r²SCAN+rVV10 gives a film of tetragonal V5Si3(100) on hexagonal MoC(10-10), lattice match 2 an ideal work of separation (W_sep) of 5.33 J m-2, a shortest interfacial contact distance of 1.96 Å and a work function difference (film minus the substrate) of -1.58 eV. r²SCAN+rVV10 with HSE06 band edges predicts that tetragonal CaHCl(001)/cubic SrTiO3(100) has a valence band discontinuity ΔEv (positive if higher in the film) of -0.663 eV and a conduction band discontinuity ΔEc (positive if higher in the film) of 0.923 eV. r²SCAN+rVV10 with HSE06 band edges gives Im-3m Nb(100) on Cmc21 Si2N2O(010), fit 4 (remark: this method failed a lab check: a barrier's change between two metals on one substrate) an electron injection barrier of 3.75 eV and a hole injection barrier of 2.90 eV. r²SCAN+rVV10 gives I41/amd YSi2(001) on Pn-3m Ag2O(110) (remark: this method failed a lab check: work of separation) an ideal work of separation (W_sep) of 3.51 J m-2. r²SCAN+rVV10 predicts that a GaGeTe/phosphorene van der Waals heterostructure has an interfacial binding energy (Eb) of 16.0 meV/Å^2, an interlayer spacing of 3.66 Å and an interfacial dipole step ΔV of -0.147 eV. r²SCAN+rVV10 predicts that the VN(100)/ML α-In2Se3 (octahedral In down) contact has an unrelaxed W_sep of 0.713 J m-2, an interfacial spacing of 2.88 Å, a contact work function of 3.79 eV and a VL shift on addition of the two-dimensional layer of 0.0121 eV. r²SCAN+rVV10 with HSE06 band edges gives P213 RuSi(100) on Pmc21 ScAlN2(010) [wurtzite (10-10)], fit 3 a valence band discontinuity ΔEv (positive if higher in the film) of 1.81 eV and a conduction band discontinuity ΔEc (positive if higher in the film) of -1.71 eV. r²SCAN+rVV10 gives Rh(001) on a baddeleyite-structured HfO2(−111) substrate an interfacial separation of 1.55 Å.